DFT results

hydroxylated (101) surface of α-cristobalite SiO2, 4.9 OH nm⁻², all single silanols, reaction O-Mn(C5H5)* + NH3 → O-Mn(NH2)* + CpH (co-reactant's ligand exchange; following O-H* + MnCp2 → O-Mn(C5H5)* + CpH; the grafted Mn is bonded to one O and one OH of the surface), slab model with a 1.63 nm² lateral cell by RPBE//r2SCAN+rVV10 (remark: not checked against measurements; the reference surface isn't in its lowest form) -> binding energy before reaction (negative if bound) -0.38 eV, E_rxn (separated products vs. separated reactants) 0.36 eV, E_rxn with the gaseous product still adsorbed, relative to the separated reactants 0.21 eV, desorption energy of the gaseous product 0.15 eV